First-principles data

revPBE gives ZrMoTi2O8 (zirconium molybdenum titanium oxide) (C222) a density of states within about 0.4 eV of the Fermi level of 0.353 states/eV per atom, a spin polarisation near the Fermi level of 76.77 % and a largest spin moment on one atom of 1.242 μB.

r²SCAN gives GaSc2B3Sb6 (P3m1) a density of states within about 0.4 eV of the Fermi level of 0.679 states/eV per atom.

DFT-LDA predicts that CoNi3Si8 (C2/m) (+1.5% uniaxial strain along [010]) has a density of states within about 0.4 eV of the Fermi level of 0.200 states/eV per atom.

DFT-LDA predicts that ordered Zr0.25Ti0.75Se2 (C222) has a density of states within about 0.4 eV of the Fermi level of 0.412 states/eV per atom.

r²SCAN gives rock-salt AlSb a density of states within about 0.4 eV of the Fermi level of 0.492 states/eV per atom.

PBE+D3(BJ) predicts that ordered Ti0.25Zr0.75SeTe (P3m1) has a density of states within about 0.4 eV of the Fermi level of 0.321 states/eV per atom.

LAK gives HfSi3C3Sn (P3m1) (remark: doubtful) a density of states within about 0.4 eV of the Fermi level of 0.232 states/eV per atom.

DFT-LDA gives W2MoReS8 (P3m1) (+4.5% shear strain between [1-100] and [0001]) a density of states within about 0.4 eV of the Fermi level of 0.295 states/eV per atom.

GGA-PBEsol gives HfTi2TaO8 (hafnium titanium tantalum oxide) (Cmmm) (remark: doubtful) a density of states within about 0.4 eV of the Fermi level of 0.343 states/eV per atom and a spin polarisation near the Fermi level of 53.88 %.

GGA-PBEsol predicts that Ta2Nb3MoC6 (tantalum niobium molybdenum carbide) (P3m1) has a density of states within about 0.4 eV of the Fermi level of 0.375 states/eV per atom, a shear modulus (Hill average) of 221.9 GPa, a Young's modulus (Hill average) of 544.9 GPa, an elastic constant C11 of 616.4 GPa, an elastic constant C12 of 165.6 GPa and an elastic constant C13 of 218.1 GPa.

DFT-LDA predicts that TaNb2N3 (tantalum niobium nitride) (Pmn2_1) has a density of states within about 0.4 eV of the Fermi level of 0.112 states/eV per atom.

PBE+D3(BJ) predicts that CdSn3Cu2O6 (cadmium tin copper oxide) (P4mm) (-2.25% biaxial strain parallel to (001), zero out-of-plane strain) has a density of states within about 0.4 eV of the Fermi level of 0.239 states/eV per atom, a spin polarisation near the Fermi level of -2.35 %, an energy relative to the unstrained cell of 12.34 meV/atom and a mean in-plane stress, positive in tension of -6.053 GPa.

GGA-PBEsol predicts that ZrNb5CN5 (P3m1) (at 8 GPa) has a density of states within about 0.4 eV of the Fermi level of 0.393 states/eV per atom.

GGA-PBE gives Hf5N5O2 (C2/m) (+1.6% biaxial strain parallel to (001), zero out-of-plane strain) a density of states within about 0.4 eV of the Fermi level of 0.116 states/eV per atom, an energy relative to the unstrained cell of 11.07 meV/atom and a mean in-plane stress, positive in tension of 9.338 GPa.

GGA-PBE predicts that intermetallic Pd4Ag5Sn3 (P3m1) has a density of states within about 0.4 eV of the Fermi level of 0.350 states/eV per atom.

vdW-DF2 gives filled skutterudite LaFe4P12 ((001) in-plane biaxial strain of -0.5%) (remark: doubtful) a density of states within about 0.4 eV of the Fermi level of 0.291 states/eV per atom.

GGA-PBEsol gives ZrWMo4N6 (zirconium tungsten molybdenum nitride) (P3m1) (-3% uniaxial strain parallel to [1-100]) a density of states within about 0.4 eV of the Fermi level of 0.416 states/eV per atom, an energy relative to the unstrained cell of 14.51 meV/atom and a uniaxial stress, positive in tension of -15.20 GPa.

GGA-PBE predicts that Mn3SeO6 (R-3) has a density of states within about 0.4 eV of the Fermi level of 0.290 states/eV per atom, a spin polarisation near the Fermi level of 99.64 % and a largest spin moment on one atom of 3.972 μB.

r²SCAN predicts that HfVO4 (Pmc21) (+0.5% uniaxial strain along [001]) has a density of states within about 0.4 eV of the Fermi level of 0.140 states/eV per atom, a spin polarisation near the Fermi level of 98.18 % and a largest spin moment on one atom of 1.060 μB.

r²SCAN predicts that ordered Ti1.5Zr0.5NbN3 (P3m1) has a density of states within about 0.4 eV of the Fermi level of 0.410 states/eV per atom.

r²SCAN gives intermetallic RbFe2Bi2 (I4/mmm) (ferromagnetic order) a density of states within about 0.4 eV of the Fermi level of 0.450 states/eV per atom, a spin polarisation near the Fermi level of -22.88 % and a largest spin moment on one atom of 2.716 μB.

GGA-PBE gives intermetallic FePt2Cu (Pmmm) (+1% uniaxial strain parallel to [010]) a density of states within about 0.4 eV of the Fermi level of 0.676 states/eV per atom and a largest spin moment on one atom of 3.172 μB.

PW91 gives WMo2ReS8 (tungsten molybdenum rhenium sulfide) (P-6m2) a density of states within about 0.4 eV of the Fermi level of 0.252 states/eV per atom.

r²SCAN gives Ta2Nb2TiMoN6 (P-6) a density of states within about 0.4 eV of the Fermi level of 0.130 states/eV per atom.